crystal; space group; method; remark; result
FeMn3B2; Fmm2; PET-OMat-S (machine-learned potential); -; "VRH shear modulus G 132.8 GPa; E_Hill 330.0 GPa; Hill-averaged Poisson ratio 0.242; longitudinal acoustic velocity (polycrystalline average) 7.159 km s⁻¹; transverse elastic wave velocity in the polycrystal 4.178 km s⁻¹; elastic Debye temperature θD 668.0 K"
Ge1 Ru1; No. 191; DFT-HSE06; without LO-TO splitting; top zone-centre optical mode 310 1/cm
Ag6 Al1 Cd1; No. 123; PET-MAD-S 1.6 (machine-learned potential); -; atomic volume 17.4 Å³/atom
Zr8Co2NiPd; P422; DFT-PBEsol; -; "DOS within ~0.4 eV of EF 1.198 states/eV per atom; VRH shear modulus G 25.74 GPa; E_Hill 72.52 GPa; highest zone-center phonon frequency of the computed cell 221.3 1/cm; mixing enthalpy with respect to I422 Zr₄CoNi and I422 Zr₄CoPd -3.665 meV/atom; Hill-averaged Poisson ratio 0.408"